At the PBE level, a carbon-on-germanium substitution (C$_{\mathrm{Ge}}$) (site 4 of 4) in Ge1 Si2 (space group Cm, No. 8) (1-in-12 replacement) shows a substitution energy of 1.42 eV.
At the PBEsol level, a boron-on-silicon substitution (B$_{\mathrm{Si}}$) (next to 1 C) in C1 Si7 (space group P-43m, No. 215) (1-in-28 replacement) shows a substitution energy of 0.75 eV.
At the r2SCAN level, an arsenic-on-sulfur substitution (As$_{\mathrm{S}}$) (site 5 of 5) in S5 Se1 Zn6 (space group P3m1, No. 156) (1-in-20 replacement) shows a substitution energy of 2.64 eV.
According to PBE, a cadmium-on-indium substitution (Cd$_{\mathrm{In}}$) in alpha-CuInSe$_2$ (1-in-8 replacement) has a substitution energy of 0.19 eV.
According to PW91, a rubidium-on-strontium substitution (Rb$_{\mathrm{Sr}}$) in cubic SrTiO$_3$ (space group Pm-3m, No. 221) (1-in-8 replacement) (remark: doubtful: it includes the strain energy of another functional's geometry) has a substitution energy of 4.79 eV.
According to LAK, a titanium-on-hafnium substitution (Ti$_{\mathrm{Hf}}$) in Hf1 S1 Si1 (space group P4/nmm, No. 129) (-1% biaxial strain in the (001) plane, 1/8 doping) (remark: doubtful: it includes the strain energy of another functional's geometry) has a substitution energy of 0.54 eV.
According to r2SCAN+D3(BJ), a nitrogen-on-oxygen substitution (N$_{\mathrm{O}}$) in alpha-quartz GeO$_2$ (space group P3$_1$21, No. 152) (1-in-18 replacement) has a substitution energy of 4.57 eV.
According to SevenNet-l3i5 (machine-learned potential), a magnesium-on-indium substitution (Mg$_{\mathrm{In}}$) in Al1 Ga1 In1 P3 (space group P3m1, No. 156) (ε$_{biaxial}$ = +1%, strain plane (0001) in the ordered-cell basis, doping level 1/4) has a substitution energy of -0.47 eV.
At the SevenNet-0 (machine-learned potential) level, Mn substituting for Mo in MoGeSi (space group I4mm) (1 in 9) shows a substitution energy of 1.12 eV.
According to MACE-MPA-0 (machine-learned potential), Al substituting for Si in PbSiC2 (space group P-4m2) (1 in 8) has a substitution energy of 0.83 eV.
At the revPBE level, a niobium-on-tellurium substitution (Nb$_{\mathrm{Te}}$) in Li2 O6 Te1 Zr1 (space group R3, No. 146) (1-in-4 replacement) (remark: doubtful: it includes the strain energy of another functional's geometry) shows a substitution energy of -3.95 eV.
According to MACE-MPA-0+D3(BJ) (machine-learned potential), P substituting for Se in Mg3S2Se (space group P-3m1) (1 in 4) has a substitution energy of 1.99 eV.
At the MACE-MPA-0 (machine-learned potential) level, an oxygen-on-nitrogen substitution (O$_{\mathrm{N}}$) (site 3 of 4) in N3 Sc2 Y1 (space group C2/m, No. 12) (1-in-12 replacement) shows a substitution energy of -3.49 eV.
According to SevenNet-0 (machine-learned potential), Ti substituting for Ga in InGaAl2N4 (space group P-42m) (1 in 4) has a substitution energy of -2.14 eV.
According to PET-OMAD-S (machine-learned potential), a bismuth-on-thallium substitution (Bi$_{\mathrm{Tl}}$) in Tl1 Zr3 (space group Pm-3n, No. 223) (1-in-8 replacement) has a substitution energy of -0.65 eV.
According to PBE, an indium-on-gallium substitution (In$_{\mathrm{Ga}}$) in ordered Ga$_{0.4}$Al$_{0.6}$ (space group C2/m, No. 12) (1-in-12 replacement) has a substitution energy of 0.48 eV.
At the SevenNet-l3i5 (machine-learned potential) level, an antimony-on-sulfur substitution (Sb$_{\mathrm{S}}$) in Cd3 S1 Se2 (space group P-3m1, No. 164) (1-in-4 replacement) shows a substitution energy of 1.60 eV.
According to PET-OMat-S (machine-learned potential), a tin-on-phosphorus substitution (Sn$_{\mathrm{P}}$) in Al3 Ga1 P2 Sb2 (space group P-4m2, No. 115) (1-in-8 replacement) has a substitution energy of 1.92 eV.
At the PBEsol level, an arsenic-on-tin substitution (As$_{\mathrm{Sn}}$) in ordered Sn$_{0.25}$Ge$_{0.75}$ (space group Fmm2, No. 42) (1-in-8 replacement) shows a substitution energy of 0.30 eV.
At the MACE-MPA-0+D3(BJ) (machine-learned potential) level, a gallium-on-zinc substitution (Ga$_{\mathrm{Zn}}$) in ordered Mg$_{0.75}$Zn$_{0.25}$O (space group P4/mmm, No. 123) (1-in-4 replacement) shows a substitution energy of 1.02 eV.
According to rSCAN, Pt substituting for Ni (site 2 of 2) in CoNi3Si8 (space group C2/m) (1 in 9) (remark: doubtful: it includes the strain energy of another functional's geometry) has a substitution energy of 0.06 eV.
According to PBEsol, In substituting for Si (5-fold site) in LaPt2Si2 (space group Cmme) (1 in 12) has a substitution energy of 0.99 eV.
According to PBEsol, a manganese-on-copper substitution (Mn$_{\mathrm{Cu}}$) (site 1 of 2) in As1 Cu3 Se4 (space group I-42m, No. 121) (1-in-12 replacement) has a substitution energy of 0.01 eV.
According to SevenNet-0 (machine-learned potential), an aluminum-on-cobalt substitution (Al$_{\mathrm{Co}}$) in Co1 Ni3 Si4 (space group Pm, No. 6) (ε$_{biaxial}$ = +2%, strain plane (100) in the ordered-cell basis, doping level 1/4) has a substitution energy of 1.12 eV.